According to r2SCAN shifted to the HSE06 gap, monoclinic Zn2K2O3 (C2/m) has a refractive index at long wavelengths of 1.79, an electronic permittivity of 3.22, a refractive index at 589 nm of 1.84, a birefringence at long wavelengths of 0.063, a birefringence at 589 nm of 0.080 and a Abbe number of 19.
According to r2SCAN meta-GGA, Ba2SrWO6 (P21/c) has a nearest neighbours (W–O) of 1.93 Å, a nearest neighbours (Sr–O) of 2.43 Å and a nearest neighbours (Ba–O) of 2.69 Å.